{"formula": "monoclinic indium gallium aluminum arsenide In2GaAlAs4", "sg": "Cm", "xc": "SevenNet-l3i5 (machine-learned potential)", "formation energy [eV per atom]": -0.33}
{"formula": "rhombohedral lithium tantalum niobium oxide Li2TaNbO6", "sg": "R3", "xc": "r²SCAN", "formation energy [eV per atom]": -2.88}
{"formula": "cubic copper tantalum selenide Cu3TaSe4", "sg": "P-43m", "xc": "r²SCAN", "remark": "doubtful: it includes the strain energy of another functional's geometry", "formation energy [eV per atom]": -0.60}
{"formula": "monoclinic Cu2WS2Se2", "sg": "P2", "case": "free-standing 2D crystal, 1 layer", "xc": "PBE+D3(BJ)", "formation energy [eV per atom]": -0.23}
{"formula": "WMoS2Te2", "sg": "Pm", "xc": "rVV10", "remark": "doubtful: it includes the strain energy of another functional's geometry", "formation energy [eV per atom]": -0.38}
{"formula": "trigonal Sn3Si5GeC9", "sg": "P31m", "xc": "LDA", "formation energy [eV per atom]": 0.31}
{"formula": "YAlO3", "sg": "R-3c", "xc": "GGA-PBEsol", "formation energy [eV per atom]": -3.38, "measured": "YAlO3 (perovskite, Pnma): formation enthalpy -1813.4 kJ/mol (298 K)"}
{"formula": "orthorhombic tungsten molybdenum telluride WMoTe4", "sg": "Pmn21", "xc": "MACE-MPA-0 (machine-learned potential)", "remark": "doubtful: it includes the strain energy of another functional's geometry", "formation energy [eV per atom]": -0.18}
{"formula": "orthorhombic scandium gallium nitride Sc2GaN3", "sg": "Cmc21", "xc": "GGA-PBE", "remark": "doubtful: it includes the strain energy of another functional's geometry", "formation energy [eV per atom]": -1.26}
{"formula": "monoclinic Sn3SiS8", "sg": "C2/m", "xc": "LDA", "remark": "doubtful: it includes the strain energy of another functional's geometry", "formation energy [eV per atom]": -0.53}
{"formula": "trigonal titanium cobalt germanide TiCoGe", "sg": "P31m", "xc": "revTPSS", "remark": "doubtful: it includes the strain energy of another functional's geometry", "formation energy [eV per atom]": -0.68}
{"formula": "InGaAl2N4", "sg": "P3m1", "xc": "PET-MAD-S 1.6 (machine-learned potential)", "formation energy [eV per atom]": -0.94}
{"formula": "rhombohedral Mg3ZnSnSiO8", "sg": "R3m", "xc": "r²SCAN", "formation energy [eV per atom]": -2.51}
{"formula": "tetragonal NaBaIn2GaP4", "sg": "P-42m", "xc": "LDA", "remark": "doubtful: it includes the strain energy of another functional's geometry", "formation energy [eV per atom]": -0.16}
{"formula": "hexagonal CuAl2SiN4", "sg": "P-6m2", "xc": "GGA-PBE", "remark": "doubtful: it includes the strain energy of another functional's geometry", "formation energy [eV per atom]": -0.57}
{"formula": "trigonal iron gallium sulfide FeGa2S4", "sg": "P-3m1", "case": "free-standing 2D crystal, 1 layer", "xc": "MACE-MPA-0 (machine-learned potential)", "remark": "doubtful: it includes the strain energy of another functional's geometry", "formation energy [eV per atom]": -0.53}